r²SCAN predicts that a pair made of the Ga vacancy and a Sn atom occupying a Ga lattice site in GaN (gallium nitride) (spin state with total moment 1 μB for defect charge -1 and 0 μB for defect charge -2) has a ΔQ (-1/-2) of 1.42 amu^½ Å and a largest shift in atomic position between the relaxed -1 and -2 charge states of 0.09 Å.
r2SCAN+rVV10//rev-vdW-DF2 gives the sublimation 1/2 Sn2(NEt2)2(Me)4Cl2(s) → SnC6ClH16N(g) (molecular crystal, sp. gr. C2/c, Z(primitive) = 4) (remark: the same calculation in rev-vdW-DF2 missed its lab check on differences between like compounds) an electronic energy change on sublimation (no vibrational terms) of 114.8 kJ/mol and a Δ_subH at 298 K (approximated by static Δ_subE − 2RT) of 109.9 kJ/mol.
r²SCAN gives an N vacancy near the interface of Si2N2O on Si(001) (1.7 Å into the amorphous Si2N2O from interface 2, at a site bonded to 3 Si) (remark: one site in one model; one charge is only metastable; the same calculation in HSE06 missed its lab check) a 0/-1 CTL with respect to the VBM of Si of 0.87 eV.
harmonic transition-state theory on rev-vdW-DF2 predicts that IrCl₃(ad) + SiI₃(ad) → IrCl₂(ad) + SiClI₃(ad) on IrSi(011) (Si termination, b < a < c) (remark: this method missed its lab check on barriers; a lower path, on which other bonds change too, may exist; the barrier may be far too high, as the path may not begin at the reactant's lowest pose; further bonds break past the saddle) has a log₁₀(k_−1/s⁻¹), reverse step, per site with θ = 1 for each reacting adsorbate, T = 300 °C of 10.1.
rev-vdW-DF2 predicts that the reaction Me-amd* → CH3NC(CH3)NCH2* + H* on Al-terminated θ-CuAl2(001) (Me-amd: N,N'-dimethylacetamidinate) has a stretched C-H bond length in the TS geometry (bond breaking) of 1.75 Å, a rigid-slab imaginary frequency at the first-order saddle point, given as a positive number of 521 cm⁻¹, a q_Bader(ads) at the TS of -2.39 e and a zero-point vibrational energy correction to the forward reaction barrier of -0.22 eV.
LDA predicts that monoclinic (P21/c) ZrO2 with La on 6.25% of the cation sites and Nb on 6.25% of the cation sites (stress-free, one quasi-random Zr28La2Nb2O64 cell) has an average low-frequency dielectric constant at constant strain of 21.2, a minimum principal value of the static relative permittivity tensor at fixed strain of 17.0, an ε2^S (static, ε1^S ≤ ε2^S ≤ ε3^S, principal values) of 22.3 and a largest eigenvalue of the static dielectric tensor at fixed strain of 24.3.
r2SCAN + SOC gives rhombohedral Ca₃Pd₂ (space group R3̄, rhombohedral) (after r2SCAN structural relaxation) a mean Fermi velocity vF of 4.59 ×10⁵ m/s.
HSE06 gives a pair made of a P atom occupying a Si lattice site and a B atom occupying a Si lattice site in β-silicon nitride (space group P6₃/m, hexagonal) (most stable geometry for each charge state) (remark: the supercell may bias an open shell's anisotropy; its two charges lie on unlike sites or axes; not checked against measurements) a defect level E(+1/0) − Ev, hydrostatic strain with ΔV/V₀ = -1.5% of 0.291 eV, a defect level E(+1/0) − Ev, hydrostatic strain with ΔV/V₀ = +1.5% of 0.318 eV, a Fermi level above EV at which the stable charge state changes between +1 and 0, with -2% biaxial strain in the (001) plane of 0.152 eV, a (+1/0) charge transition level above the VBM at -1% strain under uniaxial stress along [100], most favorable defect orientation of 0.278 eV and a (+1/0) charge transition level above the VBM at +1% strain under uniaxial stress along [100], most favorable defect orientation of 0.329 eV.
HSE06 on r2SCAN geometries predicts that an O atom (bonded to 4 In; 2.56 Å from the defect) at interstitial H (charge -1; as H on metal; nearest metals Ga at 1.9 Å, In at 2.0 Å, Zn at 2.5 Å, In at 3.0 Å and In at 3.1 Å) in In-Ga-Zn oxide (amorphous, 2:1:1 metal atomic ratio) (remark: such values missed their lab check; a learned potential made the glass; usually not the lowest form at this charge) has a ¹⁷O quadrupole coupling constant (C_Q) of -1.32 MHz.
r2SCAN-D4//ωB97X-D3(BJ) predicts that gaseous GeF2Cl (name: chlorodifluorogermyl radical) (remark: not checked against measurements) has a vertical ionisation energy (VIE) of 10.68 eV, an adiabatic ionization energy of 9.51 eV, an E(neutral) − E(anion) with both at the neutral equilibrium geometry of 2.78 eV, an adiabatic EA of 3.66 eV and an anion VDE of 4.25 eV.
RPBE//r2SCAN+rVV10 predicts that the removal of one surface atom as HfF4(g) on hydroxylated monoclinic HfO₂(1̄11) with 2.3 terminal and 2.3 bridging OH per nm², after adsorption of 6.1 HF per nm² (cell area 1.31 nm²) (remark: not checked against measurements; a rebuilt layer, which a real surface needn't reach; an upper bound) has an energy cost of removal at the easiest site found, with any ligands abstracted from the surface of 3.46 eV.
optB88-vdW//rev-vdW-DF2 gives SiHCl₃ adsorbed on the Cu(111) surface (remark: the same calculation in rev-vdW-DF2 missed its lab check on binding energies) a ΔG_ads (harmonic approximation, 200 °C, 10 Pa) of 0.70 eV, a ΔG_ads (harmonic approximation, 300 °C, 10 Pa) of 0.93 eV and a ΔG_ads (harmonic approximation, 400 °C, 10 Pa) of 1.16 eV.
r2SCAN+rVV10 gives a surface Ru atom (bonded to 9 Ru, and to F of the adsorbate; 1.2 Å below the adsorbate-free surface's top heavy atom) beside intact adsorbed HF on Ru(0001) surface with a 1/4 ML p(2×2) oxygen adlayer in hcp hollow sites (surface coverage 0.99 nm⁻²) a length of the shortest ruthenium–ruthenium bond of 2.57 Å, a largest bonded Ru–Ru distance of 2.72 Å and a Ru–F bond length to the adsorbate of 2.40 Å.
r2SCAN on r2SCAN+rVV10 geometries gives the adsorbed product of the step Mg-O-H* + HfCl4 → Mg-O-HfCl3* + HCl (earlier: MgCp2 binds at O-H and loses Cp as CpH, then H2O replaces the grafted group's Cp with OH, releasing CpH) on OH-terminated α-cristobalite SiO₂(101) bearing 4.9 single Si–OH groups per square nanometer (surface coverage 0.61 nm⁻²) (remark: the product may have lower forms) a vacuum level with the adsorbate relative to that of the adsorbate-free surface of 0.29 eV.
B2GP-PLYP-D3(BJ)//ωB97X-D3(BJ) predicts that the gas-phase dissociative electron attachment e⁻ + SeCl(OEt) → SeCl⁻ + OEt (remark: not checked against measurements; a structure keeps a stray imaginary mode) has a 0 K thermochemical threshold energy of -0.03 eV.
RPBE on rescaled r2SCAN geometries gives a free-standing 0.7 nm thick (001) film of Ni2Si (space group Pnma) (12 atomic layers, both faces Ni-terminated and cut 0.64 Å above the next Si layer, 300 K, current along [010]) (remark: not checked against measurements) a ballistic conductance per unit width G/W of 5.92 G₀/nm, an area-normalized ballistic conductance of 0.642 ×10¹⁵ S/m², a ballistic conductance per area normalized to the bulk value of 0.996 and a conductivity relative to bulk at the same constant relaxation time of 0.932.